DFT results

1. Al2O3(0001) (α phase, clean surface), Cl atom (in Cl3Sn; bonded to Sn, and to Al of the surface; one of 3 alike) of reacted SnCl4 (split into Cl3Sn (on Al and O) and Cl (on Al)), θ = 0.73 nm⁻²: r2SCAN+rVV10 (remark: other products may be lower) bond length Cl-Sn 2.45 Å, bond length Cl-Al (to the surface) 2.37 Å, height above the adsorbate-free surface's top heavy atom 2.6 Å
2. clean (110)-oriented RuAl surface, Cl atom (in Cl2Sn; bonded to Sn, and to Ru of the surface) of reacted SnCl4 (split into Cl2Sn (on Ru) and 2 × Cl (on Al and Ru)), θ = 1.00 nm⁻²: r2SCAN+rVV10 (remark: other products may be lower) bond length Cl-Sn 2.52 Å, bond length Cl-Ru (to the surface) 2.48 Å, height above the adsorbate-free surface's top heavy atom 2.6 Å
3. bare NiSi(010), in the setting Pnma, whose b is the shortest axis, Cl atom (in Cl2Sn; bonded to Sn, and to Ni of the surface) of reacted SnCl4 (split into Cl2Sn (on Ni and Si) and 2 × Cl (on Si)), coverage 0.89 per nm²: r2SCAN+rVV10 (remark: the thin slab distorts; the surface is metastable, as it has a lower form; other products may be lower) bond length Cl-Sn 2.60 Å, bond length Cl-Ni (to the surface) 2.29 Å, height above the adsorbate-free surface's top heavy atom 2.5 Å